{"formula": "α-cristobalite SiO₂(101) with 4.9 Q3 silanols (single Si-OH) per nm²", "case": "reaction O-H* + HfCp(NMe2)3 → O-Hf(NMe2)3* + CpH (first ligand exchange), 1.63 nm² supercell", "xc": "rev-vdW-DF2//r2SCAN+rVV10", "remark": "not checked against measurements", "adsorption energy before reaction (negative if bound) [eV]": -0.94, "reaction energy (from the separated reactants to the separated products, at the best site found) [eV]": -0.94}
{"formula": "Si(100)-(2×1), with one OH and one H on each dimer, and every OH on the same side of the row", "case": "reaction O-H* + MoO2Cl2 → O-MoO2Cl* + HCl (first ligand exchange), 1.18 nm² cell", "xc": "HSE06-D3(BJ)//r2SCAN+rVV10", "remark": "not checked against measurements", "adsorption energy before reaction (negative if bound) [eV]": -1.05, "reaction energy (from the separated reactants to the separated products) [eV]": -0.33, "reaction energy (from the separated reactants to the adsorbed products, before desorption) [eV]": -0.46, "desorption energy of the gaseous product [eV]": 0.12}